Calculations on an O atom (neighbours Ga at 1.85 Å (which has 4 O), In at 2.14 Å (4 O), Zn at 2.17 Å (4 O), Zn at 2.48 Å (5 O); 1.66 Å from the defect) at an O vacancy (charge +1; the missing O was bonded to 1 In, 1 Ga and 1 Zn; nearest metals In at 1.8 Å, Ga at 2.2 Å, Zn at 2.2 Å, Zn at 2.8 Å and Ga at 3.0 Å) in amorphous InGaZnO4 (cooled at 3 K/ps) with r²SCAN (remark: not checked against measurements; a learned potential made the glass; it may ionize in a larger cell; this form is never the stable one in HSE06) yield an oxygen-17 isotropic hyperfine coupling (HFC) of -77.0 MHz, a ¹⁷O hyperfine principal value (smallest in magnitude) of -65.0 MHz, an intermediate-magnitude principal value of the ¹⁷O hyperfine tensor of -65.0 MHz and a largest-magnitude principal value of the ¹⁷O hyperfine tensor of -101 MHz.